HSE run on Ge11SiC4 (space group Pm), neutral Ge vacancy (site 7 of 11), 48-atom cell finished: computed gap between filled and empty levels = 0.000 eV
MACE-MPA-0 (machine-learned potential) run on BaCoTaO5 (space group #15), (110) face, film 10.6 angstroms in thickness finished: surface energy = 0.68 J/m2
OFR2 run on IrAg2Zn8 (space group #71) finished: density of states within about 0.4 eV of the Fermi level = 0.257 states/eV per atom
HSE run on ScNi2Ge2 (space group #139), (100) face, film 7.7 angstroms in thickness finished: density of states within about 0.2 eV of the Fermi level = 0.427 states/eV per atom
vdW-DF3-opt1 run on SrCu7O12 (space group Im-3) finished: density of states within about 0.4 eV of the Fermi level = 0.542 states/eV per atom
DFT-LDA run on YFeF6 (space group #12), (100) face, film 10.5 angstroms in thickness finished: ionization energy = 8.66 eV
RS-DDH run on MgZn2WO6 (space group R3), neutral H interstitial, 40-atom cell finished: computed widest gap near the Fermi level = 3.038 eV, computed gap between filled and empty levels = 1.414 eV, net spin moment of the cell = 1 μB, largest spin moment on one atom = 0.500 μB
r²SCAN run on BaPd2Ag4 (space group #139), (100) face, film 7.0 angstroms in thickness finished: density of states within about 0.2 eV of the Fermi level = 0.219 states/eV per atom